Relaxed structures from a DFT study of CH2CH adsorbed on Al/Cu-terminated η2-CuAl(001) (axes b < c < a)

They can include metastable forms and reference structures, such as a clean host or a free molecule. Learned potentials proposed many of the starting structures, and made any amorphous part.

A slab (Al60C2Cu55H3), relaxed in rev-vdW-DF2 with the first 80 atoms held:
120
Lattice="11.861 0 0 -5.7262 10.3872 0 0 0 27.5" pbc="T T F"
Al 3.222 1.439 6
Cu 5.719 1.651 6.026
Al -0.295 3.516 6
Cu 2.202 3.728 6.026
Al 8.048 5.594 6
Cu -1.315 5.806 6.026
Al 4.531 7.671 6
Cu 7.028 7.883 6.026
Al 1.013 9.749 6
Cu 3.511 9.961 6.026
Al 8.217 1.863 6.053
Al 4.699 3.94 6.053
Al 1.182 6.018 6.053
Al -2.335 8.095 6.053
Al 6.008 10.173 6.053
Cu 1.074 1.818 7.314
Cu 9.417 3.895 7.314
Cu 5.9 5.973 7.314
Cu 2.382 8.05 7.314
Cu -1.135 10.128 7.314
Cu 10.333 1.429 7.399
Cu 6.815 3.507 7.399
Cu 3.298 5.584 7.399
Cu -0.219 7.662 7.399
Cu -3.737 9.739 7.399
Al 5.745 1.694 8.638
Al 2.228 3.772 8.638
Al -1.29 5.849 8.638
Al 7.054 7.926 8.638
Al 3.536 10.004 8.638
Al 2.954 0.985 8.86
Al -0.563 3.063 8.86
Al 7.78 5.14 8.86
Al 4.263 7.217 8.86
Al 0.745 9.295 8.86
Al 0.163 0.276 9.083
Al 8.507 2.353 9.083
Al 4.989 4.431 9.083
Al 1.472 6.508 9.083
Al -2.046 8.586 9.083
Cu 7.436 0.541 10.321
Cu 3.919 2.618 10.321
Cu 0.401 4.696 10.321
Cu -3.116 6.773 10.321
Cu 5.227 8.851 10.321
Cu 4.834 0.152 10.406
Cu 1.317 2.229 10.406
Cu -2.201 4.307 10.406
Cu 6.143 6.384 10.406
Cu 2.625 8.462 10.406
Al 9.552 0.107 11.668
Cu 0.189 0.319 11.694
Al 2.686 0.531 11.72
Al 6.035 2.185 11.668
Cu 8.532 2.397 11.694
Al -0.832 2.608 11.72
Al 2.517 4.262 11.668
Cu 5.015 4.474 11.694
Al 7.512 4.686 11.72
Al -1 6.34 11.668
Cu 1.497 6.551 11.694
Al 3.995 6.763 11.72
Al -4.518 8.417 11.668
Cu -2.02 8.629 11.694
Al 0.477 8.841 11.72
Cu 7.404 0.486 12.982
Cu 3.886 2.564 12.982
Cu 0.369 4.641 12.982
Cu -3.148 6.718 12.982
Cu 5.195 8.796 12.982
Cu 4.802 0.097 13.067
Cu 1.284 2.175 13.067
Cu -2.233 4.252 13.067
Cu 6.111 6.33 13.067
Cu 2.593 8.407 13.067
Al 0.214 0.362 14.305
Al 8.557 2.44 14.305
Al 5.04 4.517 14.305
Al 1.523 6.595 14.305
Al -1.995 8.672 14.305
Al 5.803 1.764 14.531
Al 2.264 3.829 14.521
Al -1.256 5.932 14.536
Al 4.255 7.195 14.643
Al 7.136 7.91 14.583
Al 3.479 10.031 14.621
Al 2.979 1.03 14.748
Al -0.524 3.125 14.723
Al 7.849 5.152 14.755
Al 0.734 9.376 14.779
Cu 5.447 9.169 15.829
Cu 10.276 1.322 15.945
Cu -3.868 9.629 16.047
Cu 6.729 3.37 16.081
Cu 3.193 5.415 16.051
Cu -0.292 7.534 16.085
Cu 4.165 3.037 16.179
Cu 0.648 5.13 16.165
Cu 7.789 0.971 16.322
Cu -2.884 7.259 16.259
Al 8.927 3.072 17.128
Al 5.417 5.212 17.098
Al 1.923 7.249 17.133
Cu 4.312 7.381 17.067
Al -1.628 9.305 17.122
Cu -0.496 3.197 17.216
Al 1.927 3.283 17.245
Cu 2.992 1.102 17.256
Al 5.523 1.29 17.294
Cu 7.834 5.358 17.257
Al -1.536 5.469 17.302
Cu 0.932 9.455 17.289
Al 0.352 0.764 17.501
Al 6.789 7.765 17.61
Al 3.802 9.802 17.671
C 5.453 10.096 18.886
C 6.255 8.832 19.267
H 10.932 0.336 19.766
H -4.681 9.109 19.811
H 5.693 8.149 19.931

A slab (Al60C2Cu55H3), relaxed in rev-vdW-DF2 with the first 80 atoms held:
120
Lattice="11.861 0 0 -5.7262 10.3872 0 0 0 27.5" pbc="T T F"
Al 3.222 1.439 6
Cu 5.719 1.651 6.026
Al -0.295 3.516 6
Cu 2.202 3.728 6.026
Al 8.048 5.594 6
Cu -1.315 5.806 6.026
Al 4.531 7.671 6
Cu 7.028 7.883 6.026
Al 1.013 9.749 6
Cu 3.511 9.961 6.026
Al 8.217 1.863 6.053
Al 4.699 3.94 6.053
Al 1.182 6.018 6.053
Al -2.335 8.095 6.053
Al 6.008 10.173 6.053
Cu 1.074 1.818 7.314
Cu 9.417 3.895 7.314
Cu 5.9 5.973 7.314
Cu 2.382 8.05 7.314
Cu -1.135 10.128 7.314
Cu 10.333 1.429 7.399
Cu 6.815 3.507 7.399
Cu 3.298 5.584 7.399
Cu -0.219 7.662 7.399
Cu -3.737 9.739 7.399
Al 5.745 1.694 8.638
Al 2.228 3.772 8.638
Al -1.29 5.849 8.638
Al 7.054 7.926 8.638
Al 3.536 10.004 8.638
Al 2.954 0.985 8.86
Al -0.563 3.063 8.86
Al 7.78 5.14 8.86
Al 4.263 7.217 8.86
Al 0.745 9.295 8.86
Al 0.163 0.276 9.083
Al 8.507 2.353 9.083
Al 4.989 4.431 9.083
Al 1.472 6.508 9.083
Al -2.046 8.586 9.083
Cu 7.436 0.541 10.321
Cu 3.919 2.618 10.321
Cu 0.401 4.696 10.321
Cu -3.116 6.773 10.321
Cu 5.227 8.851 10.321
Cu 4.834 0.152 10.406
Cu 1.317 2.229 10.406
Cu -2.201 4.307 10.406
Cu 6.143 6.384 10.406
Cu 2.625 8.462 10.406
Al 9.552 0.107 11.668
Cu 0.189 0.319 11.694
Al 2.686 0.531 11.72
Al 6.035 2.185 11.668
Cu 8.532 2.397 11.694
Al -0.832 2.608 11.72
Al 2.517 4.262 11.668
Cu 5.015 4.474 11.694
Al 7.512 4.686 11.72
Al -1 6.34 11.668
Cu 1.497 6.551 11.694
Al 3.995 6.763 11.72
Al -4.518 8.417 11.668
Cu -2.02 8.629 11.694
Al 0.477 8.841 11.72
Cu 7.404 0.486 12.982
Cu 3.886 2.564 12.982
Cu 0.369 4.641 12.982
Cu -3.148 6.718 12.982
Cu 5.195 8.796 12.982
Cu 4.802 0.097 13.067
Cu 1.284 2.175 13.067
Cu -2.233 4.252 13.067
Cu 6.111 6.33 13.067
Cu 2.593 8.407 13.067
Al 0.214 0.362 14.305
Al 8.557 2.44 14.305
Al 5.04 4.517 14.305
Al 1.523 6.595 14.305
Al -1.995 8.672 14.305
Al 2.255 3.863 14.511
Al -1.248 5.923 14.535
Al 7.088 7.989 14.539
Al 3.574 10.073 14.53
Al 5.777 1.697 14.594
Al 2.939 1.027 14.718
Al 7.82 5.195 14.727
Al -0.537 3.112 14.755
Al 4.289 7.26 14.767
Al 0.807 9.321 14.756
Cu 4.147 3.005 16.016
Cu 6.723 3.404 15.991
Cu 10.259 1.277 16.067
Cu 3.251 5.413 16.108
Cu -0.307 7.547 16.085
Cu -3.816 9.595 16.071
Cu 7.674 1.011 16.208
Cu 0.665 5.146 16.188
Cu -2.858 7.224 16.179
Cu 5.483 9.256 16.197
Al 0.589 0.98 17.122
Al 8.929 3.082 17.066
Al 1.892 7.237 17.109
Al -1.599 9.37 17.133
Cu 3.05 1.152 17.212
Cu 7.867 5.283 17.216
Cu -0.468 3.217 17.252
Al 2.015 3.37 17.262
Al -1.525 5.469 17.302
Cu 4.351 7.312 17.295
Al 6.79 7.452 17.289
Cu 0.827 9.518 17.273
Al 3.302 9.616 17.305
Al 5.353 4.931 17.459
Al 5.543 1.521 17.587
C 5.816 2.968 18.984
H 6.854 3.103 19.332
H 3.847 3.787 19.314
C 4.927 3.907 19.475
H 5.214 4.631 20.245

A slab (Al60C2Cu55H3), relaxed in rev-vdW-DF2 with the first 80 atoms held:
120
Lattice="11.861 0 0 -5.7262 10.3872 0 0 0 27.5" pbc="T T F"
Al 3.222 1.439 6
Cu 5.719 1.651 6.026
Al -0.295 3.516 6
Cu 2.202 3.728 6.026
Al 8.048 5.594 6
Cu -1.315 5.806 6.026
Al 4.531 7.671 6
Cu 7.028 7.883 6.026
Al 1.013 9.749 6
Cu 3.511 9.961 6.026
Al 8.217 1.863 6.053
Al 4.699 3.94 6.053
Al 1.182 6.018 6.053
Al -2.335 8.095 6.053
Al 6.008 10.173 6.053
Cu 1.074 1.818 7.314
Cu 9.417 3.895 7.314
Cu 5.9 5.973 7.314
Cu 2.382 8.05 7.314
Cu -1.135 10.128 7.314
Cu 10.333 1.429 7.399
Cu 6.815 3.507 7.399
Cu 3.298 5.584 7.399
Cu -0.219 7.662 7.399
Cu -3.737 9.739 7.399
Al 5.745 1.694 8.638
Al 2.228 3.772 8.638
Al -1.29 5.849 8.638
Al 7.054 7.926 8.638
Al 3.536 10.004 8.638
Al 2.954 0.985 8.86
Al -0.563 3.063 8.86
Al 7.78 5.14 8.86
Al 4.263 7.217 8.86
Al 0.745 9.295 8.86
Al 0.163 0.276 9.083
Al 8.507 2.353 9.083
Al 4.989 4.431 9.083
Al 1.472 6.508 9.083
Al -2.046 8.586 9.083
Cu 7.436 0.541 10.321
Cu 3.919 2.618 10.321
Cu 0.401 4.696 10.321
Cu -3.116 6.773 10.321
Cu 5.227 8.851 10.321
Cu 4.834 0.152 10.406
Cu 1.317 2.229 10.406
Cu -2.201 4.307 10.406
Cu 6.143 6.384 10.406
Cu 2.625 8.462 10.406
Al 9.552 0.107 11.668
Cu 0.189 0.319 11.694
Al 2.686 0.531 11.72
Al 6.035 2.185 11.668
Cu 8.532 2.397 11.694
Al -0.832 2.608 11.72
Al 2.517 4.262 11.668
Cu 5.015 4.474 11.694
Al 7.512 4.686 11.72
Al -1 6.34 11.668
Cu 1.497 6.551 11.694
Al 3.995 6.763 11.72
Al -4.518 8.417 11.668
Cu -2.02 8.629 11.694
Al 0.477 8.841 11.72
Cu 7.404 0.486 12.982
Cu 3.886 2.564 12.982
Cu 0.369 4.641 12.982
Cu -3.148 6.718 12.982
Cu 5.195 8.796 12.982
Cu 4.802 0.097 13.067
Cu 1.284 2.175 13.067
Cu -2.233 4.252 13.067
Cu 6.111 6.33 13.067
Cu 2.593 8.407 13.067
Al 0.214 0.362 14.305
Al 8.557 2.44 14.305
Al 5.04 4.517 14.305
Al 1.523 6.595 14.305
Al -1.995 8.672 14.305
Al 2.271 3.838 14.533
Al -1.25 5.917 14.536
Al 7.094 7.995 14.536
Al 3.574 10.074 14.533
Al 5.755 1.712 14.61
Al 2.945 1.043 14.731
Al 7.813 5.196 14.749
Al 0.801 9.315 14.731
Al -0.535 3.118 14.756
Al 4.298 7.269 14.756
Cu 6.741 3.381 16.045
Cu 10.257 1.297 16.07
Cu 3.219 5.454 16.07
Cu -0.304 7.533 16.071
Cu -3.809 9.603 16.071
Cu 7.678 1 16.171
Cu 4.203 3.052 16.171
Cu 0.668 5.138 16.179
Cu -2.844 7.235 16.195
Cu 5.486 9.298 16.179
Al 0.605 1.006 17.109
Al 8.931 3.071 17.119
Al 5.413 5.15 17.118
Al 1.897 7.248 17.109
Al -1.573 9.386 17.112
Cu 3.066 1.163 17.216
Cu 7.878 5.307 17.249
Cu 0.847 9.479 17.215
Cu -0.46 3.225 17.262
Al 2.032 3.398 17.318
Al -1.512 5.468 17.308
Cu 4.354 7.387 17.262
Al 6.826 7.549 17.308
Al 3.303 9.653 17.318
Al 5.608 1.464 17.651
H 6.987 3.765 19.494
C 5.892 1.929 19.554
C 6.522 2.978 20.103
H 5.463 1.202 20.264
H 6.614 3.115 21.187

A slab (Al60C2Cu55H3), relaxed in rev-vdW-DF2 with the first 80 atoms held:
120
Lattice="11.861 0 0 -5.7262 10.3872 0 0 0 27.5" pbc="T T F"
Al 3.222 1.439 6
Cu 5.719 1.651 6.026
Al -0.295 3.516 6
Cu 2.202 3.728 6.026
Al 8.048 5.594 6
Cu -1.315 5.806 6.026
Al 4.531 7.671 6
Cu 7.028 7.883 6.026
Al 1.013 9.749 6
Cu 3.511 9.961 6.026
Al 8.217 1.863 6.053
Al 4.699 3.94 6.053
Al 1.182 6.018 6.053
Al -2.335 8.095 6.053
Al 6.008 10.173 6.053
Cu 1.074 1.818 7.314
Cu 9.417 3.895 7.314
Cu 5.9 5.973 7.314
Cu 2.382 8.05 7.314
Cu -1.135 10.128 7.314
Cu 10.333 1.429 7.399
Cu 6.815 3.507 7.399
Cu 3.298 5.584 7.399
Cu -0.219 7.662 7.399
Cu -3.737 9.739 7.399
Al 5.745 1.694 8.638
Al 2.228 3.772 8.638
Al -1.29 5.849 8.638
Al 7.054 7.926 8.638
Al 3.536 10.004 8.638
Al 2.954 0.985 8.86
Al -0.563 3.063 8.86
Al 7.78 5.14 8.86
Al 4.263 7.217 8.86
Al 0.745 9.295 8.86
Al 0.163 0.276 9.083
Al 8.507 2.353 9.083
Al 4.989 4.431 9.083
Al 1.472 6.508 9.083
Al -2.046 8.586 9.083
Cu 7.436 0.541 10.321
Cu 3.919 2.618 10.321
Cu 0.401 4.696 10.321
Cu -3.116 6.773 10.321
Cu 5.227 8.851 10.321
Cu 4.834 0.152 10.406
Cu 1.317 2.229 10.406
Cu -2.201 4.307 10.406
Cu 6.143 6.384 10.406
Cu 2.625 8.462 10.406
Al 9.552 0.107 11.668
Cu 0.189 0.319 11.694
Al 2.686 0.531 11.72
Al 6.035 2.185 11.668
Cu 8.532 2.397 11.694
Al -0.832 2.608 11.72
Al 2.517 4.262 11.668
Cu 5.015 4.474 11.694
Al 7.512 4.686 11.72
Al -1 6.34 11.668
Cu 1.497 6.551 11.694
Al 3.995 6.763 11.72
Al -4.518 8.417 11.668
Cu -2.02 8.629 11.694
Al 0.477 8.841 11.72
Cu 7.404 0.486 12.982
Cu 3.886 2.564 12.982
Cu 0.369 4.641 12.982
Cu -3.148 6.718 12.982
Cu 5.195 8.796 12.982
Cu 4.802 0.097 13.067
Cu 1.284 2.175 13.067
Cu -2.233 4.252 13.067
Cu 6.111 6.33 13.067
Cu 2.593 8.407 13.067
Al 0.214 0.362 14.305
Al 8.557 2.44 14.305
Al 5.04 4.517 14.305
Al 1.523 6.595 14.305
Al -1.995 8.672 14.305
Al 5.787 1.762 14.534
Al 2.268 3.842 14.533
Al -1.249 5.919 14.53
Al 3.582 10.069 14.534
Al 7.059 7.944 14.611
Al 2.988 1.046 14.747
Al 7.832 5.156 14.725
Al 4.253 7.277 14.736
Al -0.529 3.113 14.755
Al 0.772 9.348 14.758
Cu -3.806 9.617 16.023
Cu 10.255 1.297 16.067
Cu 6.732 3.373 16.071
Cu 3.229 5.447 16.073
Cu -2.878 7.219 16.146
Cu -0.301 7.53 16.076
Cu 7.701 0.978 16.183
Cu 4.19 3.073 16.192
Cu 0.661 5.144 16.181
Cu 5.518 9.283 16.184
Al 0.594 0.994 17.11
Al 8.933 3.083 17.113
Al 5.458 5.217 17.118
Al 1.914 7.235 17.11
Cu 7.884 5.311 17.207
Cu 4.382 7.391 17.227
Al -1.646 9.284 17.159
Cu 3.052 1.146 17.251
Al 5.517 1.303 17.304
Cu -0.47 3.23 17.261
Al 2.003 3.392 17.306
Al -1.525 5.492 17.31
Cu 0.84 9.451 17.267
Al 3.338 9.624 17.317
Al 6.917 7.66 17.64
C -4.415 8.318 19.433
H -4.956 9.186 19.845
H -2.862 6.923 19.873
C -3.444 7.795 20.198
H -3.182 8.195 21.184

A slab (Al60C2Cu55H3), relaxed in rev-vdW-DF2 with the first 80 atoms held:
120
Lattice="11.861 0 0 -5.7262 10.3872 0 0 0 27.5" pbc="T T F"
Al 3.222 1.439 6
Cu 5.719 1.651 6.026
Al -0.295 3.516 6
Cu 2.202 3.728 6.026
Al 8.048 5.594 6
Cu -1.315 5.806 6.026
Al 4.531 7.671 6
Cu 7.028 7.883 6.026
Al 1.013 9.749 6
Cu 3.511 9.961 6.026
Al 8.217 1.863 6.053
Al 4.699 3.94 6.053
Al 1.182 6.018 6.053
Al -2.335 8.095 6.053
Al 6.008 10.173 6.053
Cu 1.074 1.818 7.314
Cu 9.417 3.895 7.314
Cu 5.9 5.973 7.314
Cu 2.382 8.05 7.314
Cu -1.135 10.128 7.314
Cu 10.333 1.429 7.399
Cu 6.815 3.507 7.399
Cu 3.298 5.584 7.399
Cu -0.219 7.662 7.399
Cu -3.737 9.739 7.399
Al 5.745 1.694 8.638
Al 2.228 3.772 8.638
Al -1.29 5.849 8.638
Al 7.054 7.926 8.638
Al 3.536 10.004 8.638
Al 2.954 0.985 8.86
Al -0.563 3.063 8.86
Al 7.78 5.14 8.86
Al 4.263 7.217 8.86
Al 0.745 9.295 8.86
Al 0.163 0.276 9.083
Al 8.507 2.353 9.083
Al 4.989 4.431 9.083
Al 1.472 6.508 9.083
Al -2.046 8.586 9.083
Cu 7.436 0.541 10.321
Cu 3.919 2.618 10.321
Cu 0.401 4.696 10.321
Cu -3.116 6.773 10.321
Cu 5.227 8.851 10.321
Cu 4.834 0.152 10.406
Cu 1.317 2.229 10.406
Cu -2.201 4.307 10.406
Cu 6.143 6.384 10.406
Cu 2.625 8.462 10.406
Al 9.552 0.107 11.668
Cu 0.189 0.319 11.694
Al 2.686 0.531 11.72
Al 6.035 2.185 11.668
Cu 8.532 2.397 11.694
Al -0.832 2.608 11.72
Al 2.517 4.262 11.668
Cu 5.015 4.474 11.694
Al 7.512 4.686 11.72
Al -1 6.34 11.668
Cu 1.497 6.551 11.694
Al 3.995 6.763 11.72
Al -4.518 8.417 11.668
Cu -2.02 8.629 11.694
Al 0.477 8.841 11.72
Cu 7.404 0.486 12.982
Cu 3.886 2.564 12.982
Cu 0.369 4.641 12.982
Cu -3.148 6.718 12.982
Cu 5.195 8.796 12.982
Cu 4.802 0.097 13.067
Cu 1.284 2.175 13.067
Cu -2.233 4.252 13.067
Cu 6.111 6.33 13.067
Cu 2.593 8.407 13.067
Al 0.214 0.362 14.305
Al 8.557 2.44 14.305
Al 5.04 4.517 14.305
Al 1.523 6.595 14.305
Al -1.995 8.672 14.305
Al 2.268 3.846 14.53
Al -1.247 5.917 14.54
Al 7.1 7.983 14.52
Al 3.612 10.082 14.488
Al 5.752 1.739 14.574
Al 2.945 1.05 14.735
Al -0.535 3.116 14.759
Al 7.811 5.185 14.765
Al 4.287 7.283 14.762
Al 0.805 9.347 14.835
Cu -3.832 9.6 16.043
Cu 7.678 0.941 16.077
Cu 10.259 1.285 16.075
Cu 6.738 3.349 16.092
Cu 3.224 5.454 16.069
Cu -0.281 7.524 16.091
Cu 4.187 3.075 16.196
Cu 0.672 5.128 16.183
Cu -2.842 7.214 16.188
Cu 5.507 9.273 16.15
Al -1.597 9.375 16.994
Al 0.602 0.989 17.121
Al 8.942 3.064 17.106
Al 5.421 5.148 17.129
Cu 3.063 1.143 17.233
Al 1.903 7.209 17.163
Al 3.355 9.627 17.245
Cu -0.46 3.213 17.267
Al 2.014 3.378 17.319
Cu 7.883 5.295 17.268
Al -1.505 5.462 17.315
Cu 4.369 7.375 17.271
Al 6.841 7.541 17.306
Cu 0.883 9.443 17.433
Al 5.526 1.443 17.499
C 6.469 0.578 19.028
H 7.478 0.917 19.303
H -0.729 9.475 19.574
C 0.316 9.8 19.629
H 0.936 9.25 20.345
